{"compound": "calcium iridium aluminum silicide CaIrAl4Si2", "space_group": "P4/mmm", "system": "+3.6% shear, axes [100] and [001]", "method": "SOGGA", "electronic density of states near the Fermi level (within about 0.2 eV) [states/eV per atom]": 0.203, "E(ε) − E(0) [meV per atom]": 4.438, "shear stress τ [GPa]": 2.230}
{"compound": "Ga6BP6Sb", "space_group": "R3m", "method": "r²SCAN", "electronic density of states near the Fermi level (within about 0.4 eV) [states/eV per atom]": 0.075}